Calculated properties

transition-state theory with Eckart tunneling on r²SCAN-D4//ωB97X-D3(BJ) gives the gas-phase protolysis Rh(Me-amd)(CO)2 + CH3OH → Rh(CH3O)(CO)2 + HMe-amd (HMe-amd: N,N'-dimethylacetamidine, Me-amd: N,N'-dimethylacetamidinate) (remark: the same calculation in ωB97M-V missed its lab check on rates; in ωB97M-V at 300 °C it's limited by the products' separation, so only an upper bound) a log10 of the rate constant in cm³ molecule⁻¹ s⁻¹ (100 °C, high-pressure limit) of -23.9, a log10 of the rate constant in cm³ molecule⁻¹ s⁻¹ (200 °C, high-pressure limit) of -20.3, a log10 of the rate constant in cm³ molecule⁻¹ s⁻¹ (300 °C, high-pressure limit) of -18.0 and a log10 of the rate constant in cm³ molecule⁻¹ s⁻¹ (400 °C, high-pressure limit) of -16.6. r²SCAN ΔSCF on r²SCAN+rVV10 geometries gives a Hf atom (in C8H25HfN4; bonded to 4 N, and to 2 O of the surface) of reacted Hf(NMe2)4 (turned into C8H25HfN4 (with H from the slab, on Hf and O)) on hydroxylated m-HfO2(001) slab with 7.6 bridge-bonded OH per nm² of surface (adsorbate coverage of 0.95 per nm²) (remark: not checked against measurements; other products may be lower; less sure for a transition metal in a compound) a core-level Hf 4f7/2 binding-energy shift (relative to Hf bonded to 4 N in gaseous Hf(NMe2)4) of 0.90 eV, an initial-state part of the Hf 4f7/2 shift (relative to Hf bonded to 4 N in gaseous Hf(NMe2)4) of 1.82 eV and a final-state (screening) part of the Hf 4f7/2 shift (relative to Hf bonded to 4 N in gaseous Hf(NMe2)4) of -0.92 eV. DD-PBE0 on HSE06 geometries predicts that Zn on Ga's site in β-Ga2O3 (C2/m) (charge +1, spin 1, on the Ga site with 4 O at a mean 1.84 Å, about Cs symmetry, nucleus: Ga with 6 O at 1.92 to 2.06 Å, 2.04 Å from the atom with the most spin, mean of 2 alike) (remark: the sign means little, as η is near 1) has a quadrupole coupling eQVzz/h of ⁶⁹Ga of 11.7 MHz. scalar-relativistic LDA predicts that the Ti + Ga system (two neutral atoms in free space) (lowest-energy state found, classical scattering from the repulsive branch, as a function of c.m. collision energy) (remark: not checked against measurements) has a momentum-transfer cross section (at 100 eV) of 3.55 Å², a momentum-transfer cross section (at 300 eV) of 2.12 Å², a momentum-transfer cross section (at 1000 eV) of 1.08 Å² and a momentum-transfer cross section (at 3000 eV) of 0.553 Å². RPBE//rev-vdW-DF2 gives CH3C(CH3)O* on Mo(110) (remark: the same calculation in rev-vdW-DF2 missed its lab check) an adsorption energy (negative if bound) of -0.70 eV and a formation energy (against CH4(g), H2O(g) and H2(g)) of 2.48 eV. PBE0-D3(BJ)//ωB97X-D3(BJ) gives the reaction SiCl(NH2)3(g) + e⁻ → SiCl(NH2)2⁺(g) + NH2⁻(g) + e⁻ (remark: not checked against measurements) a thermochemical threshold energy at 0 K of 10.28 eV. HISS predicts that a W interstitial defect (W_i) in wurtzite GaN (#186) (total spin moment of 0 μB in the +6 charge state and 1 μB in the +5 charge state, with a metastable structure in the +5 charge state) (remark: the same atoms are lower as another defect; an unsure charge correction) has a mass-weighted displacement ΔQ between the charge states (+6/+5) of 1.88 amu^½ Å and a largest displacement of an atom between the charge states (+6/+5) of 0.08 Å. LAK on r²SCAN geometries predicts that an O atom (bonded to 1 In, 1 Ga and 2 Zn; 2.55 Å from the defect) at interstitial H (charge -1; as H on metal; nearest metals Zn at 1.7 Å, Zn at 1.9 Å, Zn at 2.1 Å, Ga at 2.7 Å and Zn at 2.7 Å) in low-density a-InGaZnO4 (ρ = 5.53 g/cm³) (remark: such values missed their lab check; a learned potential made the glass; usually not the lowest form at this charge) has a quadrupole coupling C_Q of ¹⁷O of -3.74 MHz. r²SCAN+rVV10 predicts that the etch step (*Si)3SiBr + HBr(g) → (*Si)2SiBr2 + *SiH (HBr breaking the Si-Si back bond) on slab of Si(111) whose top-layer atoms are each capped with one H (in-plane cell area of 1.15 nm²) (remark: this method missed its lab check on barriers; a higher saddle may lie on the way; a lower path may exist; other bonds change too) has an activation barrier (from the adsorbed state) of 1.98 eV, a transition-state energy (relative to the separated reactants) of 1.79 eV and a reverse barrier (from an intermediate) of 1.67 eV. DLPNO-CCSD(T)/CBS//B3LYP-D4 plus ωB97M-V/SMD solvation predicts that the reaction of Ge(OH)3(NHGe(OH)3) with H2O in water to yield Ge(OH)3(NH2) and Ge(OH)4 (1 M undissociated species in pure water, implicit solvent only) (remark: checked against only a few measurements) has a Gibbs energy of reaction at 25 °C of -20.7 kJ/mol. r²SCAN gives a Cu_Al substitutional defect at the Σ5 (310)[001] symmetric tilt GB in CuAl2 (θ) (substituting on the most open Al site, one antisite atom per 0.91 nm²) (remark: not checked against measurements) a segregation energy from a substitutional site in bulk CuAl2 (negative if bound) of -0.32 eV. r²SCAN predicts that an additional Ru atom in phosphosilicate glass (PSG) containing one P atom for every eight Si atoms (q = +1, cell-to-cell mean) (remark: not checked against measurements; the glass is a bond-switching model) has a barrier to migrate 10 Å from its lowest site of 1.05 eV.